Calculated properties

We ran AM05 on a tungsten substitutional on niobium (WNb) in A15 Nb3Pt (sublattice concentration 1/24) (remark: doubtful: it includes the strain energy of another functional's geometry) and found that its ΔE_sub is 0.59 eV.
When a nitrogen substitutional on oxygen (NO) (site 1 of 3) in SnGa2O4 [Ama2] (sublattice concentration 1/24) is calculated with r2SCAN+rVV10 (remark: doubtful: it includes the strain energy of another functional's geometry), the ΔE_sub is 4.32 eV.
We ran r2SCAN+rVV10 on a platinum substitutional on palladium (PtPd) in Pd3In7 [Im-3m] (sublattice concentration 1/12) and found that its ΔE_sub is -0.22 eV.
When a lutetium substitutional on scandium (LuSc) in Sc4TiAl3 [P4/mmm] (sublattice concentration 1/16) is calculated with DFT-HSE06, the ΔE_sub is 0.24 eV.
We ran DFT-HSE06 on a carbon substitutional on phosphorus (CP) (6-fold site) in TiCo6P4 [P-6m2] (sublattice concentration 1/12) and found that its ΔE_sub is 2.84 eV.
When a phosphorus substitutional on nitrogen (PN) in Ti4InBiN2 [P-6m2] (sublattice concentration 1/8) is calculated with DFT-HSE06, the ΔE_sub is 1.73 eV.
We ran DFT-r2SCAN on Cl substituting for O (3-fold site) in Na2CoSnO4 [P2/m] (1 in 16) and found that its ΔE_sub is 2.81 eV.
We ran r2SCAN+rVV10 on Os substituting for Fe (next to 8 Fe) in D03 Fe3Ga [Fm-3m] (1 in 24) and found that its ΔE_sub is 0.84 eV.
We ran rev-vdW-DF2 on a molybdenum substitutional on iron (MoFe) in HfFeAl5 [P4/mmm] (sublattice concentration 1/4) (remark: doubtful: it includes the strain energy of another functional's geometry) and found that its ΔE_sub is 1.85 eV.
We ran AM05 on a niobium substitutional on magnesium (NbMg) in hexagonal MgB2 (sublattice concentration 1/8) (remark: doubtful: it includes the strain energy of another functional's geometry) and found that its ΔE_sub is -1.81 eV.
We ran DFT (LDA) on an arsenic substitutional on selenium (AsSe) (site 1 of 2) in Hg4SSe3 [Pmm2] (sublattice concentration 1/12) and found that its ΔE_sub is 1.01 eV.
When an antimony substitutional on tellurium (SbTe) (site 2 of 4) in Cd5Hg3Se2Te6 [Pmm2] (sublattice concentration 1/12) is calculated with r2SCAN+D4 (remark: doubtful: it includes the strain energy of another functional's geometry), the ΔE_sub is 1.48 eV.
When a bromine substitutional on oxygen (BrO) in rock-salt CaO (sublattice concentration 1/16) is calculated with DFT (LDA) (remark: doubtful: it includes the strain energy of another functional's geometry), the ΔE_sub is 5.93 eV.
When a tin substitutional on germanium (SnGe) (next to 2 Ge, 2 Ni and 4 Pd) in Pd3NiGe4 [Pm] (sublattice concentration 1/16) is calculated with vdW-DF3-opt1 (remark: doubtful: it includes the strain energy of another functional's geometry), the ΔE_sub is 0.11 eV.
When a nitrogen substitutional on sulfur (N_S) (next to 2 Hf and 1 V) in Hf2ZrVS8 [P2/m] (sublattice concentration 1/16) is calculated with PET-OMat-S (machine-learned potential) (remark: doubtful: it includes the strain energy of another functional's geometry), the ΔE_sub is 0.61 eV.
We ran DFT-PBEsol on a selenium substitutional on arsenic (SeAs) (next to 4 Al) in Ga3Al2As3Sb2 [C2] (sublattice concentration 1/9) (remark: doubtful) and found that its ΔE_sub is 0.18 eV.